Computed values

r2SCAN+rVV10 gives O/Ni(100) (single adatom) (remark: this method missed its lab check on barriers) an activation energy for adatom hopping along the easiest direction of 0.806 eV.

HSE06 gives a V_O–S pair near the orthorhombic Hf0.5Zr0.5O2(100)/amorphous SiO2 heterointerface (within orthorhombic-phase Hf0.5Zr0.5O2 at a distance of 0.7 Å from interface 1) (remark: one site in one model; a lower state of another sort isn't counted; not checked against measurements) a passivation reaction energy (negative if exothermic) exchanging atoms with orthorhombic S8 (Fermi level at mid-gap of orthorhombic Hf0.5Zr0.5O2) of 1.54 eV and a passivation reaction energy (negative if exothermic) from H2S, releasing H2 (Fermi level at mid-gap of orthorhombic Hf0.5Zr0.5O2) of 1.96 eV.

r2SCAN+rVV10 gives the reaction PH2C(CH3)3(g) → PHC(CH3)3* + H* (dissociative adsorption; PHC(CH3)3 goes to the In atom and H to the P atom) at two bonded surface atoms (bare In and bare P) on bare InP(111)A(2×2) slab (1.80 nm² surface cell) a TS distance between the P and In atoms that become bonded of 2.60 Å, a TS distance between the H and P atoms that become bonded of 1.66 Å, a TS bond length of the P–H bond that is cleaved of 1.80 Å and a lower bound on the size of the imaginary frequency along the reaction coordinate at the TS of 705 1/cm.

PBE0-D3(BJ)/SMD//B3LYP-D4 with 12 explicit outer waters predicts that the aqueous [Cu(C2H4NO2)2(H2O)2]/[Cu(C2H4NO2)2]⁻ couple with release of 2 H2O (ligand, in any protonation state: glycinate) (remark: the method's mean absolute error on like measurements is 0.19 V) has a standard redox potential (vs. SHE) of -0.24 V.

r2SCAN+rVV10 gives the reaction Si-O + NH3 → Si-NH2 + H-O of one molecule with one Si-O bond in Y2Si2O7 (amorphous) (in the product state after cleavage of one typical Si–O bond (length 1.67 Å, Si–O–Si angle 123°, Si center bound to 4 O, departing O to 2 Si)) (remark: a learned potential made the glass; other bonds change too) a Si(attacked)–O(leaving) distance of 3.26 Å, a distance between the attacked Si and the N of the molecule of 1.79 Å, a separation of the migrating hydrogen from the molecule-derived nitrogen of 3.33 Å and an interatomic distance between the departing O and the migrating H of 0.98 Å.

r2SCAN gives Ga2O3 (R-3c, no. 167) (corundum structure, uniaxial tension along [2-1-10], all other stress components relaxed) (remark: past the first instability in r2SCAN) a lateral strain ε_lat normal to the plane containing the load axis and [01-10] at 11.6% longitudinal tensile strain of -2.2 %, a lateral strain ε_lat normal to the plane containing the load axis and [01-10] at 12.1% longitudinal tensile strain of -2.2 %, a lateral strain ε_lat normal to the plane containing the load axis and [01-10] at 12.5% longitudinal tensile strain of -2.3 %, a lateral strain ε_lat normal to the plane containing the load axis and [01-10] at 13.1% longitudinal tensile strain of -2.4 %, a lateral strain ε_lat normal to the plane containing the load axis and [01-10] at 13.8% longitudinal tensile strain of -2.4 % and a lateral strain ε_lat normal to the plane containing the load axis and [01-10] at 15% longitudinal tensile strain of -2.6 %.

LAK on r2SCAN geometries predicts that a Ga atom (bonded to 4 O; 3.74 Å from the defect) at interstitial H (charge -1; as a hydroxyl; nearest metals In at 2.5 Å, In at 2.5 Å, In at 2.6 Å, In at 2.8 Å and In at 3.2 Å) in amorphous In-Ga-O with In:Ga = 3:1 (remark: such values missed their lab check; a learned potential made the glass; metals trap two of the electrons, and in HSE06 such forms are almost never as stable as charge +1; includes a lasting rearrangement of the glass) has a ⁷¹Ga NMR quadrupolar coupling parameter C_Q of -17.2 MHz.

LAK on r2SCAN geometries gives an O atom (bonded to 1 Ga and 3 Zn; 3.55 Å from the defect) at an O vacancy with one H 4.2 Å away (charge -1; as H on metal; the missing O was bonded to 2 In and 2 Ga; the metals nearest to the vacant site are In at 1.6 Å, Zn at 1.8 Å, Ga at 1.9 Å, Ga at 3.1 Å and Ga at 3.6 Å) in amorphous In-Ga-Zn oxide (In:Ga:Zn = 2:3:1) (remark: such values missed their lab check; a learned potential made the glass; it may ionize in a larger cell; metals trap two of the electrons, and in HSE06 such forms are almost never as stable as charge +1) a C_Q(¹⁷O) of -1.63 MHz.